Crystal & Symmetry & Case & Method & Remark & Result & experiment \\
\hline
VFe2Al & Fm-3m & -4.5% uniaxial strain along [001], other dimensions held & PET-OMat-S (machine-learned potential) & without LO-TO splitting & ω$_{max}$(Γ) 424 cm⁻¹ & - \\
IrCoRu & #107 & - & r2SCAN & doubtful & magnetization M 0.58 μB/atom & - \\
α-gallium sesquioxide & #167 & ε_[1$\bar{1}$00] = -1.5%, uniaxial & PBEsol & doubtful & harmonic average of the effective mass of holes over crystal directions 1.290 m_e & - \\
chromic fluoride (CrF$_{3}$) & #167 & (0001) in-plane biaxial strain of +3.6%, no out-of-plane cell relaxation & PBEsol & - & maximum spin magnetic moment on a single atom 2.381 μB; energy difference ΔE with respect to the unstrained lattice 6.585 meV atom⁻¹; half-trace of the in-plane stress tensor (compression negative) 2.387 GPa & unstrained CrF3 (R-3c): ordered moment 3 μB (for Cr, 4.2 K) \\
MoB & I41/amd & -2.4% biaxial strain in the (001) plane & AM05 & doubtful: the average over energy may be far from the value at the Fermi level itself, and can even change the other way & density of states within about 0.2 eV of the Fermi energy 0.318 states/eV per atom & - \\
Cu2InGaO4 & P2/m & - & r²SCANh & - & theoretical smallest valence-to-conduction band gap at the same k-point 1.779 eV & - \\
zinc-blende Si$_{0.5}$Sn$_{0.5}$ & - & - & PBEsol & - & V/N 27.0 Å³ per atom & - \\
rutile GeO2 & P42/mnm & +0.8% uniaxial strain along [100] & HSE06@PBE & - & theoretical smallest valence-to-conduction band gap at the same k-point 2.942 eV & unstrained GeO2 (rutile, P42/mnm): band gap 4.68 eV \\
tantalum monophosphide (TaP) & #225 & - & MACE-MPA-0 (machine-learned potential) & - & speed of sound (longitudinal, polycrystalline) 5.291 km s⁻¹; isotropic aggregate V$_{S}$ 2.803 km s⁻¹; Debye temperature from elastic constants 379.9 K & - \\
moly disulfide (MoS$_{2}$) & - & free-standing 2D crystal, strained +1% along both in-plane axes & PBE & - & energy difference ΔE with respect to the unstrained lattice 2.785 meV atom⁻¹; mean in-plane 2D stress (positive = tensile) 1.587 N/m & - \\
ordered W$_{0.5}$Mo$_{0.5}$S$_{2}$ & - & free-standing 2D crystal & PBEsol & - & lowest q = 0 optical phonon frequency ν$_{opt}$ (minus sign if imaginary) 145.1 cm⁻¹ & - \\
calcium fluoride hydride (CaHF) & #216 & - & LDA & - & V/N 12.4 Å³ per atom & - \\
Ru$_{4}$NbTa$_{2}$Ti & #65 & - & PBEsol & doubtful: it includes the strain energy of another functional's geometry & formation energy per atom -0.36 eV per atom & - \\
Te$_{2}$MoO$_{9}$ & #65 & - & PBEsol & - & theoretical electronic band gap 0.45 eV & - \\
Zr3CN & R3c & +2% biaxial strain in the (10-10) plane, other dimensions held & LDA & - & density of states within about 0.2 eV of the Fermi energy 0.756 states/eV per atom; energy difference ΔE with respect to the unstrained lattice 16.42 meV atom⁻¹; half-trace of the in-plane stress tensor (compression negative) 8.799 GPa & - \\
γ-In2S3 & P-3m1 & +2% biaxial strain in the (0001) plane, other dimensions held & LDA (VWN) & - & theoretical smallest valence-to-conduction band gap at the same k-point 0.895 eV & unstrained In2S3 (β, I41/amd): smallest direct gap 2.03 eV (300 K, optical) \\